Ti5Si3 (space group P63/mcm), Ge(i) | PBEsol on r2SCAN geometries (remark: not checked against measurements; it pushes an atom of Si off its site) | solution energy of Ge relative to bulk Ge -0.36 eV